Computed values

* single O atom adsorbed on Co(0001): RPBE shortest adatom–Co bond length at the global-minimum site 1.88 Å, height above the topmost atom of the clean surface at the most stable adsorption site 1.20 Å, Bader charge in the ground-state adsorption site -0.96 e, abs(μ_spin) on the adatom (Hirshfeld, lowest site) 0.18 Bohr magnetons, energy in the hcp hollow less that in the fcc hollow -0.110 eV
* free pair of neutral rhodium and tellurium atoms, lowest-energy state found, with respect to the isolated atoms: scalar-relativistic r²SCAN (remark: not checked against measurements) interatomic potential at 0.35 Å 8878.3 eV, interatomic potential at 0.4 Å 6128.2 eV, interatomic potential at 0.45 Å 4429.6 eV, interatomic potential at 0.5 Å 3297.4 eV, interatomic potential at 0.6 Å 1880.1 eV, interatomic potential at 0.7 Å 1080.8 eV